According to TASK, Hf on Mo's site near the interface of amorphous HfO2 on monolayer MoS2 (3.0 Å into the monolayer MoS2 from interface 2, at a site bonded to 6 S) (remark: one site in one model; a broken-symmetry spin state) has an E(+1/0) − E_v, 1L-MoS2 of 0.11 eV and an E(0/-1) − E_v, 1L-MoS2 of 0.66 eV.